Calculated properties

- HfSnS$_{4}$ (Imma), -1.5% (010) biaxial strain: GGA-PBE longest distance from Sn to its first shell of neighbours 2.637 Å, strain normal to the (010) plane 0.821 %
- SnGe2 (C2/m), +3% biaxial strain in the (001) plane: GGA-PBEsol longest distance from Sn to its first shell of neighbours 2.868 Å, strain normal to the (001) plane -2.138 %
- PbSnSTe (C2/m), +0.5% uniaxial strain parallel to [010]: GGA-PBE longest distance from Sn to its first shell of neighbours 3.224 Å, mean transverse strain -0.165 %
- Sn4Se5S3 (Cm), +0.5% uniaxial strain along [100]: GGA-PBE longest distance from Sn to its first shell of neighbours 2.748 Å, mean transverse strain -0.107 %
- CuInSn$_{2}$O$_{6}$ (Pmm2), +1.2% uniaxial strain parallel to [001]: GGA-PBEsol longest distance from Sn to its first shell of neighbours 2.104 Å, mean transverse strain -0.184 %
- TaSnPt$_{2}$Te$_{8}$ (P2/m), +0.75% (001) biaxial strain: r2SCAN+D3(BJ) longest distance from Sn to its first shell of neighbours 2.968 Å, strain normal to the (001) plane -0.606 %
- SnSiO$_{4}$ (Pc), +3% uniaxial strain parallel to [010]: GGA-PBEsol longest distance from Sn to its first shell of neighbours 1.946 Å, mean transverse strain -0.511 %
- Ag$_{3}$Cu$_{3}$Sn$_{2}$ (Pm), -1.5% uniaxial strain parallel to [010]: LDA longest distance from Sn to its first shell of neighbours 3.050 Å, mean transverse strain 0.684 %